Simulation summary

Crystal, Space group, Functional, Maximum spin moment within an atomic sphere [Bohr magnetons], "Altermagnetic stabilisation energy, min E_other − min EAM [meV per magnetic atom]"
CaGd2O4, Pnma, r²SCAN, 6.85, -1.7